DFT results

At the r²SCAN level, Mg on Si's site in beta-Si3N4 (P63/m) (charge -2, Cs symmetry, local vibrational mode: the 3rd highest of 3, mostly of atoms other than the defect's Mg) (remark: may lie within the host's longitudinal optical band) shows a Δω_harm (¹⁴N → ¹⁵N at an N site 1.94 Å from the defect Mg) of -28.0 cm⁻¹.

According to r²SCAN, B on Si's site next to C on Si's site in 4H-SiC (P63mc) (4H polytype, charge +1, C1 symmetry, local vibrational mode: the 2nd highest of 5 found about its light atoms, mostly of atoms other than the defect's C and B, in a phonon gap) (remark: its lab check passed, but had no case like this; the structure may be metastable in r2SCAN; the structure changed as it relaxed; further local modes may be missing) has a change in harmonic wavenumber when the defect's carbon-12 atom is replaced by carbon-13 of -1.0 cm⁻¹.

According to r²SCAN, Mg on Si's site next to P on Si's site in α-quartz SiO2 (P3221) (charge -1, C1 symmetry, local vibrational mode: the 2nd highest of 2, mainly a stretch of O-P, in a phonon gap) (remark: its lab check passed, but had no case like this) has a harmonic isotopic shift on replacing ¹⁶O with ¹⁸O at a site 1.56 Å from the defect's P of -28.3 cm⁻¹.

At the r²SCAN level, the barium–hydrogen complex (Ba_Hf–Hᵢ) in monoclinic hafnium oxide (P2₁/c, No. 14) (charge -1, C1 symmetry, local vibrational mode: the highest of 2, mainly a stretch of O-H) shows a H→D isotope shift of the defect's harmonic vibrational frequency of -967.6 cm⁻¹, a harmonic frequency ratio r = ω(H)/ω(D) for deuterium substitution of the defect's hydrogen of 1.375 and a harmonic isotopic shift on replacing ¹⁶O with ¹⁸O at a site 0.97 Å from the defect's H of -11.2 cm⁻¹.

According to r²SCAN, the arsenic–boron complex (AsSi–BSi) in c-silicon (charge 0, C3v symmetry, local vibrational mode: the highest of 2, 2-fold degenerate) has an isotopic shift Δν in the harmonic approximation (¹⁰B relative to ¹¹B at the B atom of the defect) of 24.3 cm⁻¹.

According to r²SCAN, an oxygen self-interstitial (Oᵢ) in monoclinic zirconia (charge 0, at a 3-fold site of O, C1 symmetry, local vibrational mode: the only one, mainly a stretch of O-O) (remark: its lab check passed, but had no case like this) has a ν_harm(¹⁸O) − ν_harm(¹⁶O) for isotopic substitution of the defect O of -25.4 cm⁻¹ and a ν_harm(¹⁸O) − ν_harm(¹⁶O) for substitution of one oxygen atom 1.48 Å from the O of the defect of -26.3 cm⁻¹.

At the r²SCAN level, the hydrogen–oxygen complex (Hᵢ–Oᵢ) in bixbyite indium oxide (Ia-3, No. 206) (charge +1, C1 symmetry, local vibrational mode: the 3rd highest of 4, a bend or wag of H across its bond to O) shows a H→D isotope shift of the defect's harmonic vibrational frequency of -274.9 cm⁻¹ and a harmonic frequency ratio r = ω(H)/ω(D) for deuterium substitution of the defect's hydrogen of 1.371.

At the r²SCAN level, the tin–hydrogen complex (Sn_Ga–Hᵢ) in wurtzite gallium nitride (P6₃mc, No. 186) (charge 0, Cs symmetry, local vibrational mode: the highest of 3, mainly a stretch of Sn-H) shows a H→D isotope shift of the defect's harmonic vibrational frequency of -490.1 cm⁻¹ and a harmonic frequency ratio r = ω(H)/ω(D) for deuterium substitution of the defect's hydrogen of 1.399.